Simulation summary

When AuIn₃O₆ in P1̄ is calculated with DFT (r2SCAN), the net moment is 0.00 μB per atom.